Simulation summary

tetragonal (P42/nmc) ZrO<sub>2</sub>:Nb,N with Nb at a cation-site fraction of 3.12% and N at an anion-site fraction of 1.56%, relaxed lattice parameters and positions (zero stress), one Zr<sub>31</sub>NbO<sub>63</sub>N SQS, no configurational averaging by HSE06 (remark: not checked against measurements) => ⟨ε<sub>∞</sub>⟩ 4.81
m-phase Hf<sub>0.5</sub>Zr<sub>0.5</sub>O<sub>2</sub> (P21/c) containing gadolinium at 6.25% and tantalum at 6.25% of all cations, relaxed lattice parameters and positions (zero stress), one Hf<sub>14</sub>Zr<sub>14</sub>Gd<sub>2</sub>Ta<sub>2</sub>O<sub>64</sub> SQS, no configurational averaging by r2SCAN+rVV10 (remark: not checked against measurements) => ⟨ε<sub>∞</sub>⟩ 4.77